## the reaction CCHCHCC* → CHCHCC* + C* on Mo(111)
optB88-vdW//rev-vdW-DF2 results
remark: not checked against measurements
reaction energy (each species adsorbed separately): 0.16 eV

## monoclinic HfO2 (P2_1/c), F dopant on an O site paired with a S dopant on an O site (F_O–S_O), charge +1, on the O site with 3 Hf at 2.04 to 2.14 Å, atom: Hf with 5 O at 2.07 to 2.16 Å, 1 F at 2.32 Å and 1 S at 2.38 Å, 2.3 Å from the defect
r2SCAN results
Bader charge of Hf (ground state): 2.54 e
change in the Bader charge of Hf (from the perfect crystal): -0.11 e

## bare NiSi(010), in the setting Pnma, whose b is the shortest axis, C atom (bonded to 3 H and C) of intact adsorbed EtOH, coverage 0.89 per nm²
r²SCAN on r²SCAN+rVV10 geometries results
remark: the thin slab distorts; the surface is metastable, as it has a lower form
Bader charge of C (ground state): 0.08 e

## NH2/H-terminated Si(100)-(2×1) (one of each per dimer, all NH2 on the same side of the dimer row), Cl atom (in Cl2MoO; bonded to Mo; one of 2 alike) of reacted MoO2Cl2 (split into Cl2MoO (on N) and O (on Si)), at a coverage of 0.85/nm²
r²SCAN ΔSCF on r²SCAN+rVV10 geometries results
remark: its lab check passed, but had no case like this; other products may be lower
core-level Cl 2p3/2 binding energy (from the vacuum level of the adsorbate-free surface, calibrated to one measured line): 201.65 eV

## the gas-phase dissociative electron attachment e⁻ + GaClI → GaCl + I⁻
r²SCAN-D4//ωB97X-D3(BJ) results
remark: not checked against measurements
thermochemical threshold energy at 0 K: -1.88 eV

## ZrO2 (Pca2₁) doped with Te at 6.25% of the cation sublattice, zero external stress, random alloy modelled by one Zr30Te2O64 SQS
r²SCAN+rVV10 results
remark: not checked against measurements
calculated band gap (counting any defect levels): 3.54 eV

## In2O3 (Ia-3) with W on 3.12% of the In sites (9.5×10²⁰ cm⁻³), periodic array of neutral dopants, site beside 6 O, at the undoped r2SCAN lattice, site symmetry 2, no spin-orbit coupling
r2SCAN results
remark: not checked against measurements; another form is close in energy, and other methods may prefer it; one dopant per cell can't show mixed charge states
number of free electrons per dopant: 1

## α-cristobalite SiO2(101) with 4.9 single silanols per nm², C atom (bonded to H and 3 C; one of 3 alike) of intact adsorbed La(iPrCp)3, coverage 0.61 per nm²
r²SCAN+rVV10 results
bond length C-H: 1.10 Å
shortest bond length C-C: 1.51 Å
longest bond length C-C: 1.53 Å
height above the adsorbate-free surface's top heavy atom: 4.6 Å

## the gas-phase dissociative electron attachment e⁻ + TeO2 → TeO⁻ + O
ωB97M-V//ωB97X-D3(BJ) results
remark: not checked against measurements; unsure, as CCSD(T) disagrees
thermochemical threshold energy at 0 K: 1.83 eV

## amorphous indium-zinc oxide (1:2 In:Zn), In atom (bonded to 4 O; to 5 O without the defect; 2.15 Å from the defect) at an O vacancy (charge +2; the missing O was bonded to 4 In; nearest metals In at 2.1 Å, In at 2.2 Å, In at 2.4 Å, In at 2.8 Å and Zn at 3.0 Å)
LAK on r²SCAN geometries results
remark: such values missed their lab check, which had only other elements; a learned potential made the glass; includes a lasting rearrangement of the glass
quadrupole coupling C_Q of ¹¹⁵In: 218 MHz

## Cl⁻ production by DEA to gas-phase SO2Cl with SO2 as the neutral fragment
r²SCAN-D4//ωB97X-D3(BJ) results
remark: not checked against measurements
thermochemical threshold energy at 0 K: -2.69 eV

## Sc- and F-doped o-ZrO2 (Pca2₁), Sc on 3.12% of cation sites and F on 1.56% of anion sites, zero external stress, random alloy modelled by one Zr31ScO63F SQS
r²SCAN+rVV10 results
remark: not checked against measurements
mean optical permittivity: 5.02

## the gas-phase reaction SiCl3(iPr-amd) → SiCl3 + iPr-amd, iPr-amd: N,N'-diisopropylacetamidinato
a collision-limit estimate on CCSD(T)//PBE0-D3(BJ) results
remark: not checked against measurements
log10 of an upper bound on the high-pressure rate constant in s⁻¹ (200 °C): -25.0
log10 of an upper bound on the high-pressure rate constant in s⁻¹ (300 °C): -17.0
log10 of an upper bound on the high-pressure rate constant in s⁻¹ (400 °C): -11.3

## the reaction CH3C(CH3)NCCH2* → CH3C(CH2)NCCH2* + H* on Si-terminated CoSi2(111)
rev-vdW-DF2 results
remark: not checked against measurements
reaction energy (each species adsorbed separately): 0.15 eV

## pristine Pt(111), reaction Ru(tmm)(CO)3 → C7H5O3Ru* + H* (by C-H scission; Ru(tmm)(CO)3 = tricarbonyl(trimethylenemethane)ruthenium) at a full inhibitor layer of butanethiol (bound by BuSH → C4H9S* + ½ H2; 5.4 per nm²), surface cell area 1.67 nm², p = 10 Pa
transition-state theory on optB88-vdW//r²SCAN+rVV10 results
remark: not checked against measurements; a surface atom is drawn up, over an unknown barrier; from a constrained structure, not a true saddle; the final products' energy is unknown; with estimated vibrations
log10 of the net rate per site in s⁻¹, ignoring competing reactions (150 °C): -47.0
log10 of the net rate per site in s⁻¹, ignoring competing reactions (250 °C): -38.4
log10 of the net rate per site in s⁻¹, ignoring competing reactions (350 °C): -32.5

## wurtzite AlN doped with 8.33% In on the cation sites, with the dopants aligned in continuous columns along the c axis, unstrained Al44In4N48 supercell
r2SCAN results
static permittivity perpendicular to c (at fixed strain): 8.10
static permittivity along c (at fixed strain): 9.51

## RuO on the (0001) surface of ruthenium precovered with 15.7 silicon atoms per nm², in-plane cell area 1.02 nm²
rev-vdW-DF2 results
remark: the layer is metastable
shortest bond from adsorbate Ru to surface Si: 2.23 Å
shortest bond from adsorbate O to surface Si: 1.61 Å
Ru-O bond length within the adsorbate: 2.23 Å

## gas-phase dissociative ionization e⁻ + Ru(OMe) → Ru⁺ + OCH3 + 2 e⁻
PBE0-D3(BJ)//ωB97X-D3(BJ) results
remark: not checked against measurements; an atom's spin-orbit lowering may be too small
thermochemical threshold energy at 0 K: 9.94 eV

## AlTi4N3 (P6_3/mmc), at the r2SCAN equilibrium geometry
r2SCAN results
product ρλ of resistivity and mean free path (constant mean free path, along a): 54.2 ×10⁻¹⁶ Ω m²
product ρλ of resistivity and mean free path (constant mean free path, along c): 50.6 ×10⁻¹⁶ Ω m²
product ρλ of resistivity and mean free path (constant mean free path, from the conductivity's mean over directions): 52.9 ×10⁻¹⁶ Ω m²

## bare Cu(111) surface, surface Cu atom (bonded to H and 9 Cu, and to Si of the adsorbate; 0.1 Å above the adsorbate-free surface's top heavy atom; one of 4 alike) beside intact adsorbed trisilylamine, at a coverage of 1.14/nm²
RPBE ΔSCF on r²SCAN+rVV10 geometries results
remark: its lab check passed, but had no case like this
core-level Cu 2p3/2 binding energy (from the Fermi level, calibrated to one measured line): 933.31 eV
core-level Cu 2p3/2 binding-energy shift (relative to the substrate's own line): 0.50 eV

## gaseous Ga(EtCp), name: (ethylcyclopentadienyl)gallium
CCSD(T)//ωB97X-D3(BJ) results
remark: not checked against measurements
vertical ionization energy: 8.49 eV
adiabatic ionization energy: 7.95 eV

## MgAl2O4 spinel, Na interstitial (Na_i), Δμi = 0 for all elements, relative to the elemental phases
r²SCAN with HSE06 band edges results
remark: a lower state may be missing; not checked against measurements
formation energy with Fermi level in mid gap: 2.20 eV
most stable charge with Fermi level in mid gap: 1 e

## Al3Zr (Pm-3m), paired Al and Zr vacancies
PBEsol results
remark: not checked against measurements
binding energy (positive if they attract) (Al vacancy and Zr vacancy): -0.03 eV

## gas-phase reaction Al(CH3CH(CH2)CH3)Br2 → Al(CH3)Br2 + CH3CHCH2
PBE0-D3(BJ) results
magnitude of the transition state's imaginary frequency: 470 cm-1
C-C distance in the transition state (breaking bond): 2.14 Å
Al-C distance in the transition state (breaking bond): 1.986 Å
Al-C distance in the transition state (forming bond): 2.093 Å

## the fcc Cu(111) / 2 atomic planes of rock-salt TiN(001) / fcc Cu(111) junction, listed from the bottom up, matched at 5:3:5 surface cells, strained by up to 2.3%, each crystal's close-packed rows turned from the last one's by 14° then 14°, the two leads aligned
r2SCAN results
remark: an idealized interface
net Bader charge per area of the lower Cu: -1.2 e/nm²
net Bader charge per area of the TiN: 2.5 e/nm²
net Bader charge per area of the upper Cu: -1.2 e/nm²

## rhombohedral perovskite LaAlO3, migration of the Cu interstitial, path: the lowest for long-range travel, charge +2
r2SCAN results
remark: rough, as the host's stress is far from linear; the supercell may bias an open shell's anisotropy; depends on the cell's size; a doubtful electronic state; not checked against measurements
migration barrier at a hydrostatic volume change of -1.5%: 2.244 eV
migration barrier at a hydrostatic volume change of +1.5%: 2.068 eV
migration barrier at +2% biaxial strain in the (001) plane: 1.680 eV

## amorphous indium-gallium oxide (1:1 In:Ga), O atom (bonded to 4 In; 3.78 Å from the defect) at interstitial H (charge -1; as a hydroxyl; nearest metals Ga at 2.3 Å, In at 2.5 Å, In at 2.8 Å, In at 3.1 Å and In at 3.4 Å)
LAK on r²SCAN geometries results
remark: such values missed their lab check; a learned potential made the glass; metals trap two of the electrons, and in HSE06 such forms are almost never as stable as charge +1; includes a lasting rearrangement of the glass
quadrupole coupling C_Q of ¹⁷O: -2.11 MHz

## wurtzite-type AlN, (0001) thin film under -1% biaxial strain
PBEsol results
remark: the same calculation in r2SCAN+rVV10 missed its lab check
electromechanical coupling kt²: 5.7 %

## H diffusion into the Ir(100) surface, 1.7 × 10¹⁴ H atoms/cm², from the preferred adsorption site to the preferred site up to 2.15 Å below the surface
RPBE on rescaled rev-vdW-DF2 geometries results
remark: the real surface reconstructs, unlike this one; not fully relaxed
overall barrier (without zero-point energy): 1.92 eV

## amorphous gallium-zinc oxide (5:1 Ga:Zn), O atom (bonded to 2 Ga; 2.74 Å from the defect) at interstitial H (charge -1; as H on metal; nearest metals Ga at 1.6 Å, Ga at 2.5 Å, Ga at 2.8 Å, Ga at 3.0 Å and Ga at 3.3 Å)
LAK on r²SCAN geometries results
remark: such values missed their lab check; a learned potential made the glass; usually not the lowest form at this charge; the sign means little, as η is near 1
quadrupole coupling C_Q of ¹⁷O: -4.94 MHz

## β-phase Si3N4(0001) covered by 6.0 OH and 6.0 NH per nm², reaction O-H* + Ru(acac)2(CO)2 → O-Ru(acac)(CO)2* + Hacac (Ru(acac)2(CO)2 = bis(acetylacetonato)dicarbonylruthenium), A = 1.50 nm² per cell
HSE06-D3(BJ)//r²SCAN+rVV10 results
remark: r2SCAN+rVV10 missed its lab check on barriers; the saddle may be that of another motion; the slab has a lower form
activation barrier (from the adsorbed state): 1.07 eV
transition-state energy (relative to the separated reactants): 0.13 eV

## reaction 11 Al3Ti(s) + Ti(CH3)2Cp2(g) → 12 TiC(s) + 33 Al(s) + 8 H2(g)
optB88-vdW//rev-vdW-DF2 results
remark: this method missed its lab check, putting depositions too far uphill
electronic reaction energy: -4.44 eV
reaction free energy with each gas at 1 bar (200 °C): -10.72 eV
reaction free energy with each gas at 1 bar (300 °C): -11.63 eV
reaction free energy with each gas at 1 bar (400 °C): -12.54 eV